compound & space group & case & functional & theoretical band gap [eV] & experiment \\
\hline
KInO$_{2}$ & R3m, #160 & - & optB86b-vdW & 2.25 & - \\
YScIn$_{2}$N$_{4}$ & P2/m, #10 & - & DSH & 2.81 & - \\
Zr$_{4}$CN$_{3}$ & R$\bar{3}$m, #166 & shear strain of +4.5% between the [0001] and [1$\bar{1}$00] directions & SCAN+rVV10 & 0.00 & - \\
1T-PdSe$_{2}$ & - & P = 4 GPa & optPBE-vdW & 0.00 & PdSe2 (Pbca) at ambient pressure: band gap = 0.4 eV (thermal gap) \\